Q: What does r2SCAN+rVV10 give for a free-standing (-101) film of 7 cation layers cut from monoclinic (P21/c) ZrO2 (bare) (remark: not checked against measurements)?
A: The surface excess stress parallel to the cell edge of length 5.23 Å (positive values indicate tension) is -3.65 N/m, the surface stress perpendicular to the 5.23 Å cell edge (tensile positive) is 1.23 N/m and the absolute off-diagonal component of the surface stress tensor, with one axis along the 5.23 Å cell edge is 0.12 N/m.